Computed values

Calculations on an N atom (in C6H6N; bonded to H and C, and to Ga of the surface; accepting an H bond from N, donating an H bond to N) of the adsorbed product of the step NH2* + aniline → NHPh* + NH3 on GaN(10-10) with 1 ML of NH<sub>2</sub> on Ga and 1 ML of H on N (1 ML = one per top-layer atom of that element) (coverage 1.01 per nm²) with PBEsol ΔSCF on r2SCAN+rVV10 geometries (remark: not checked against measurements; the product may have lower forms) yield a core-level N 1s binding-energy shift (relative to N bonded to 2 H and C in gaseous aniline) of -3.26 eV.
Calculations on an N atom (in C2H6N; bonded to 2 C, and to Hf of the surface) of the adsorbed product of the step Hf(NMe2)4 → Hf(NMe2)3* + NMe2* on bare, unpassivated (-111) surface of the monoclinic polymorph of HfO<sub>2</sub> (coverage 0.76 per nm²) with PBEsol ΔSCF on r2SCAN+rVV10 geometries (remark: not checked against measurements; the product may have lower forms) yield a core-level N 1s binding-energy shift (relative to N bonded to 2 C and Hf in gaseous Hf(NMe2)4) of -0.84 eV.
With HSE06 ΔSCF on r2SCAN geometries, we obtain for As on Si's site next to N on C's site in 4H-SiC (space group P63mc) (4H polytype, charge 0, on the Si site with 4 C at 1.88 to 1.89 Å and the C site with 4 Si at 1.88 to 1.90 Å, atom: N with 3 Si at 1.73 to 1.77 Å, part of the defect) (remark: such values missed their lab check) a core-level N 1s binding-energy shift (relative to N on C's site at charge +1) of -2.60 eV.
With HSE06 ΔSCF, we obtain for an N atom (bonded to 1 H at 1.01 Å and 3 Ga at 1.95 to 1.96 Å; bonded to the added H; 3.5 Å into the GaN from the interface at the N face (000-1) of GaN) at interstitial H (charge +1; 2.5 Å into the GaN from the interface at the N face (000-1) of GaN) in a stack of SiO<sub>2</sub>/GaN stack with interfaces on the polar GaN faces (remark: atoms' shifts narrowly missed their lab check; one small model of the interface) a core-level N 1s binding-energy shift (relative to the mean line inside the GaN without the defect) of 1.32 eV.
With PBEsol ΔSCF on r2SCAN+rVV10 geometries, we obtain for an N atom (bonded to N, and to Si and Ti of the surface) of intact adsorbed N2O on clean (001)-oriented C54 TiSi<sub>2</sub> surface (coverage 0.64 per nm²) (remark: not checked against measurements; the thin slab distorts; the surface is metastable, as it has a lower form; at best metastable, as a reacted form is lower) a core-level N 1s binding-energy shift (relative to N bonded to N in gaseous N2O, after adding the adsorbate-free surface's work function) of -7.00 eV.
Calculations on an N atom (in C6H18HfN3; bonded to 2 C and Hf) of the adsorbed product of the step O-H* + Hf(NMe2)4 → O-Hf(NMe2)3* + HNMe2 on (0001) face of wurtzite-structure ZnO after hydroxylation, carrying 5.6 OH bridges per nm² (coverage 0.92 per nm²) with PBEsol ΔSCF on r2SCAN+rVV10 geometries (remark: not checked against measurements; the slab has an unscreened polarization field; the product may have lower forms) yield a core-level N 1s binding-energy shift (relative to N bonded to 2 C and Hf in gaseous Hf(NMe2)4) of -1.80 eV.
Calculations on an N atom (in C2H6N; bonded to 2 C, and to Ti of the surface) of the adsorbed product of the step Hf(NMe2)4 → Hf(NMe2)3* + NMe2* on pristine rutile TiO<sub>2</sub>(110) (coverage 0.87 per nm²) with PBEsol ΔSCF on r2SCAN+rVV10 geometries (remark: not checked against measurements; the product may have lower forms) yield a core-level N 1s binding-energy shift (relative to N bonded to 2 C and Hf in gaseous Hf(NMe2)4) of 0.55 eV.
With RPBE ΔSCF on r2SCAN+rVV10 geometries, we obtain for an N atom (bonded to 2 H and N, and to Al of the surface) of intact adsorbed N2H4 on bare NiAl(110) (coverage 1.08 per nm²) (remark: not checked against measurements) a core-level N 1s binding-energy shift (relative to N bonded to 2 H and N in gaseous N2H4, after adding the adsorbate-free surface's work function) of -0.47 eV.
With r2SCAN ΔSCF, we obtain for a C–N defect pair (C<sub>Si</sub>–N<sub>i</sub>) in diamond cubic Si (charge -1, atom: N with 2 Si at 1.63 to 1.65 Å, part of the defect) (remark: such values missed their lab check; one k-point can split like atoms by about 0.3 eV) a core-level N 1s binding-energy shift (relative to N on Si's site at charge -1) of -2.31 eV, an initial-state part of the N 1s shift (relative to N on Si's site at charge -1) of -2.28 eV and a final-state (screening) part of the N 1s shift (relative to N on Si's site at charge -1) of -0.03 eV.
Calculations on a C-for-N substitution (CN) in β-Si<sub>3</sub>N<sub>4</sub> (charge -1, on the N site with 3 Si at 1.73 to 1.74 Å, atom: N with 3 Si at 1.71 to 1.75 Å, 2.8 Å from the defect) with HSE06 ΔSCF on r2SCAN geometries (remark: such values missed their lab check) yield a core-level N 1s binding-energy shift (relative to the same site in the perfect crystal) of -0.78 eV and a core-level N 1s binding-energy shift (relative to the mean over N's sites in the perfect crystal) of -1.09 eV.
Calculations on an N atom (in C12H34N4Zr; bonded to H, 2 C and Zr) of reacted Zr(NEtMe)4 (turned into C12H34N4Zr (with H2 from the slab, on O)) on a-SiO<sub>2</sub> with OH coverage of 4.1 nm⁻² (coverage 0.69 per nm²) with PBEsol ΔSCF on r2SCAN+rVV10 geometries (remark: not checked against measurements; one small patch, and a learned potential made the glass; the surface is metastable, as it has a lower form; other products may be lower) yield a core-level N 1s binding-energy shift (relative to N bonded to 2 C and Zr in gaseous Zr(NEtMe)4) of 3.19 eV.
Calculations on an N atom (bonded to 2 C and Hf) of intact adsorbed Hf(NMe2)4 on a-InGaZnO<sub>4</sub> with OH coverage of 6.9 nm⁻² (coverage 0.86 per nm²) with HSE06 ΔSCF on r2SCAN+rVV10 geometries (remark: not checked against measurements; one small patch, and a learned potential made the glass; the surface is metastable, as it has a lower form) yield a core-level N 1s binding-energy shift (relative to N bonded to 2 C and Hf in gaseous Hf(NMe2)4) of -0.61 eV.
Calculations on a C-for-Al substitution (CAl) in wurtzite AlN (space group P6<sub>3</sub>mc) (charge +1, atom: N with 1 C at 1.59 Å and 3 Al at 2.00 Å, 1.6 Å from the defect) with PBEsol ΔSCF on r2SCAN geometries (remark: such values missed their lab check) yield a core-level N 1s binding-energy shift (relative to the perfect crystal) of 1.53 eV.
Calculations on an N atom (bonded to 2 H, and to 2 Cu of the surface) of intact adsorbed NH2 on pristine Cu(111) (coverage 1.14 per nm²) with r2SCAN ΔSCF on r2SCAN+rVV10 geometries (remark: not checked against measurements) yield a core-level N 1s binding-energy shift (relative to N bonded to 3 H in gaseous NH3, after adding the adsorbate-free surface's work function) of -3.15 eV, an initial-state part of the N 1s shift (relative to N bonded to 3 H in gaseous NH3, after adding the adsorbate-free surface's work function) of 1.37 eV and a final-state (screening) part of the N 1s shift (relative to N bonded to 3 H in gaseous NH3, after adding the adsorbate-free surface's work function) of -4.52 eV.
Calculations on a N–vacancy defect pair (NO–VO) in HfZrO<sub>4</sub> (space group Pc) (polar orthorhombic phase, Hf and Zr in alternate (001) planes, charge +1, on the O site with 2 Hf at 2.04 to 2.13 Å and 1 Zr at 2.17 Å and the O site with 2 Hf at 2.13 to 2.25 Å and 2 Zr at 2.13 to 2.26 Å, atom: N with 2 Hf at 2.06 to 2.26 Å, 2 Zr at 2.13 to 2.23 Å and 3 O at 2.59 to 2.67 Å, part of the defect) with r2SCAN ΔSCF (remark: such values missed their lab check) yield a core-level N 1s binding-energy shift (relative to N on O's site at charge -1) of 0.69 eV, an initial-state part of the N 1s shift (relative to N on O's site at charge -1) of 0.76 eV and a final-state (screening) part of the N 1s shift (relative to N on O's site at charge -1) of -0.07 eV.
Calculations on an N atom (bonded to 2 C and Hf, and to Zr of the surface; one of 2 alike) of intact adsorbed Hf(NMe2)4 on bare monoclinic ZrO2(-111) (coverage 0.75 per nm²) with r2SCAN ΔSCF on r2SCAN+rVV10 geometries (remark: not checked against measurements) yield a core-level N 1s binding-energy shift (relative to N bonded to 2 C and Hf in gaseous Hf(NMe2)4) of -0.31 eV, an initial-state part of the N 1s shift (relative to N bonded to 2 C and Hf in gaseous Hf(NMe2)4) of 0.79 eV and a final-state (screening) part of the N 1s shift (relative to N bonded to 2 C and Hf in gaseous Hf(NMe2)4) of -1.10 eV.
Calculations on an N atom (bonded to 2 C and Si) of intact adsorbed SiH3(NiPr2) on bare MgO (100) substrate (coverage 0.71 per nm²) with r2SCAN ΔSCF on r2SCAN+rVV10 geometries (remark: not checked against measurements) yield a core-level N 1s binding-energy shift (relative to N bonded to 2 C and Si in gaseous SiH3(NiPr2)) of -1.32 eV, an initial-state part of the N 1s shift (relative to N bonded to 2 C and Si in gaseous SiH3(NiPr2)) of -0.15 eV and a final-state (screening) part of the N 1s shift (relative to N bonded to 2 C and Si in gaseous SiH3(NiPr2)) of -1.17 eV.
With r2SCAN ΔSCF on r2SCAN+rVV10 geometries, we obtain for an N atom (in NH2; bonded to 2 H, and to 2 Ru of the surface) of the adsorbed product of the step NH3 → NH2* + H* (NH3 dissociates at a bond to H) on (2×2)-O/Ru(0001) (0.25 ML, hcp hollow) (coverage 0.99 per nm²) (remark: not checked against measurements; the product may have lower forms) a core-level N 1s binding-energy shift (relative to N bonded to 3 H in gaseous NH3, after adding the adsorbate-free surface's work function) of -2.38 eV, an initial-state part of the N 1s shift (relative to N bonded to 3 H in gaseous NH3, after adding the adsorbate-free surface's work function) of 2.30 eV and a final-state (screening) part of the N 1s shift (relative to N bonded to 3 H in gaseous NH3, after adding the adsorbate-free surface's work function) of -4.68 eV.
Calculations on an N atom (bonded to 3 Si at 1.70 to 1.79 Å; 3.3 Å from the defect's centre; 3.7 Å into the amorphous Si3N4 from the interface) at an N vacancy (charge 0; spin moment 1 μB; 5.8 Å into the amorphous Si3N4 from the interface) in a stack of SiO<sub>2</sub> over Si<sub>3</sub>N<sub>4</sub> with r2SCAN ΔSCF on HSE06 geometries (remark: atoms' shifts narrowly missed their lab check; one small model of the interface; the mean of any spin-split line; atoms move off their sites) yield a core-level N 1s binding-energy shift (relative to the mean line inside the amorphous Si3N4 without the defect) of -0.30 eV.
With RPBE ΔSCF on r2SCAN+rVV10 geometries, we obtain for an N atom (in C3H3N2; bonded to H and 2 C) of reacted imidazole (split into C3H3N2 (on Mo) and H (on Mo)) on Mo(110) with half a monolayer of O adsorbed at three-fold hollows in a (2×1) pattern (coverage 0.89 per nm²) (remark: not checked against measurements; other products may be lower) a core-level N 1s binding-energy shift (relative to N bonded to H and 2 C in gaseous imidazole, after adding the adsorbate-free surface's work function) of -1.59 eV.
With HSE06 ΔSCF, we obtain for an N atom (bonded to 3 Si at 1.71 to 1.84 Å; 2.4 Å from the defect's centre; 3.0 Å into the amorphous Si3N4 from the interface) at interstitial H (charge -1; 1.1 Å into the amorphous Si3N4 from the interface) in a stack of Si<sub>3</sub>N<sub>4</sub>/Si(001) (remark: atoms' shifts narrowly missed their lab check; one small model of the interface) a core-level N 1s binding-energy shift (relative to the mean line inside the amorphous Si3N4 without the defect) of -1.25 eV.
Calculations on an N atom (bonded to 3 H, and to Si of the surface) of intact adsorbed NH3 on bare NiSi(010), in the setting Pnma, whose b is the shortest axis (coverage 0.89 per nm²) with PBEsol ΔSCF on r2SCAN+rVV10 geometries (remark: not checked against measurements; the thin slab distorts; the surface is metastable, as it has a lower form) yield a core-level N 1s binding-energy shift (relative to N bonded to 3 H in gaseous NH3, after adding the adsorbate-free surface's work function) of 0.30 eV.
Calculations on a N–vacancy defect pair (NO–VO) in rutile GeO<sub>2</sub> (charge -1, atom: N with 3 Ge at 1.80 to 1.85 Å, part of the defect) with PBEsol ΔSCF on r2SCAN geometries (remark: such values missed their lab check) yield a core-level N 1s binding-energy shift (relative to N on O's site at charge -1) of 0.36 eV.
Calculations on a B-on-N antisite defect (BN) in h-BN (space group P6<sub>3</sub>/mmc) (at the measured lattice, charge -2, atom: N with 3 B at 1.42 to 1.55 Å, 2.8 Å from the defect) with HSE06 ΔSCF on r2SCAN geometries (remark: such values missed their lab check) yield a core-level N 1s binding-energy shift (relative to the perfect crystal) of -2.65 eV.